At the DFT (r2SCAN) level, an O atom (bonded to 1 In, 1 Ga and 1 Zn; 2.82 Å from the defect) at an O vacancy holding one H (charge -1; as H on metal; the missing O was bonded to 2 Ga and 1 Zn; nearest metals Ga at 1.8 Å, Ga at 1.9 Å, Zn at 2.4 Å, Zn at 3.1 Å and Zn at 3.3 Å) in low-density amorphous structure of InGaZnO4 at 5.24 grams per cubic centimetre (remark: not checked against measurements; a learned potential made the glass; metals trap two of the electrons, and in HSE06 such forms are almost never as stable as charge +1; without the cell's charged background, about 0.2 eV higher per unit of positive charge; with the core hole its sign may differ) shows an initial-state O 1s binding energy relative to the average for oxygen in the defect-free film of -0.14 eV and an initial-state O 1s core-level shift (CLS) from the same atom's binding energy in the pristine structure of 0.28 eV.